{"compound": "orthorhombic Sr2Al2O5 (strontium aluminum oxide)", "space_group": "Ima2", "method": "DFT-HSE06", "calculated band gap E_g [eV]": 4.57}
{"compound": "triclinic Li2Mn3F8 (lithium manganese fluoride)", "space_group": "P-1", "method": "r2SCAN+U", "calculated band gap E_g [eV]": 3.81}
{"compound": "BaCuBSe3", "space_group": "C2/m", "method": "DFT-HSE06", "calculated band gap E_g [eV]": 1.60}
{"compound": "orthorhombic sodium monophosphide", "space_group": "P2_12_12_1", "method": "DFT-HSE06", "calculated band gap E_g [eV]": 1.55}
{"compound": "NaZnInCl4", "space_group": "P21/m", "method": "DFT-HSE06", "calculated band gap E_g [eV]": 4.40}
{"compound": "tetragonal intermetallic Ti3Mn2Fe", "space_group": "P4/mmm", "method": "DFT-r2SCAN", "calculated band gap E_g [eV]": 0.00}
{"compound": "orthorhombic InAsSe3", "space_group": "Cmc2_1", "method": "GW (G0W0@r2SCAN)", "calculated band gap E_g [eV]": 1.30}
{"compound": "Cs2CeU2Se6", "space_group": "C2/m", "method": "r2SCAN+rVV10", "calculated band gap E_g [eV]": 0.11}
{"compound": "NaClO3", "space_group": "P213", "method": "DFT-HSE06", "calculated band gap E_g [eV]": 7.52}
{"compound": "La2Pd2Zn3", "space_group": "C2/m", "method": "DFT-r2SCAN", "calculated band gap E_g [eV]": 0.00}
{"compound": "tetragonal KSn2Br5 (potassium tin bromide)", "space_group": "I4/mcm", "method": "DFT-HSE06", "calculated band gap E_g [eV]": 2.98}
{"compound": "monoclinic NaCu(SO4)F", "space_group": "C2/c", "method": "DFT-HSE06", "calculated band gap E_g [eV]": 4.36}
{"compound": "monoclinic calcium selenite", "space_group": "P2_1/m", "method": "DFT-r2SCAN", "calculated band gap E_g [eV]": 3.91}
{"compound": "cubic Cs4LiCa3Br12 (cesium lithium calcium bromide)", "space_group": "Im-3m", "method": "DFT-HSE06", "calculated band gap E_g [eV]": 0.00}
{"compound": "ZnC4N6", "space_group": "Pnma", "method": "DFT-HSE06", "calculated band gap E_g [eV]": 6.10}
{"compound": "cubic intermetallic Y4RuCd", "space_group": "F-43m", "method": "DFT-r2SCAN", "calculated band gap E_g [eV]": 0.00}
{"compound": "monoclinic Ba3PdAl10O20 (barium palladium aluminum oxide)", "space_group": "C2/m", "method": "DFT-HSE06", "calculated band gap E_g [eV]": 3.96}
{"compound": "MgTi2O4", "space_group": "Imma", "method": "r2SCAN+U", "calculated band gap E_g [eV]": 1.31}
{"compound": "tetragonal intermetallic Ta2Mo", "space_group": "P4/mmm", "method": "DFT-r2SCAN", "calculated band gap E_g [eV]": 0.00}
{"compound": "C2H10AlN", "space_group": "P21/c", "method": "DFT-HSE06", "calculated band gap E_g [eV]": 6.33}
{"compound": "tetragonal Ca2AcSnN (calcium actinium tin nitride)", "space_group": "P4/mmm", "method": "DFT-HSE06", "calculated band gap E_g [eV]": 0.00}
{"compound": "tetragonal CaPd7Ge2 (calcium palladium germanide)", "space_group": "I4/mmm", "method": "DFT-r2SCAN", "calculated band gap E_g [eV]": 0.00}
{"compound": "monoclinic Cs3KIn2Br6 (cesium potassium indium bromide)", "space_group": "C2/m", "method": "DFT-HSE06", "calculated band gap E_g [eV]": 3.70}
{"compound": "orthorhombic KHgP3O9", "space_group": "P2_12_12_1", "method": "DFT-HSE06", "calculated band gap E_g [eV]": 4.98}